Within GGA-PBEsol, orthorhombic Ni₂FeMn in Imm2 (+1.5% biaxial (001) strain at constant perpendicular cell length) is found to have a magnetic moment of 0.00 μB per atom.
orthorhombic WCrN₂ in Imm2 was studied in GGA-PBEsol, where its magnetic moment equals 0.33 μB per atom.
Within r2SCAN+rVV10, trigonal HfTiCrN₃ in P3m1 is found to have a magnetic moment of 0.00 μB per atom.
Mn2Fe4CdGe in R-3m was studied in GGA-PBE, where its magnetic moment equals 1.38 μB per atom.
cubic Ni₃BiF₁₂ in Im3̄m was studied in r²SCAN, where its magnetic moment equals 0.40 μB per atom.
hexagonal CuCoV₆ in P6̄m2 was studied in GGA-PBE, where its magnetic moment equals 0.11 μB per atom.
CaMn2B2O7 in R32 was studied in PBE+U, where its magnetic moment equals 0.67 μB per atom.
Within GGA-PBEsol, Fe3Co3Ni2 in Pmmm is found to have a magnetic moment of 1.74 μB per atom.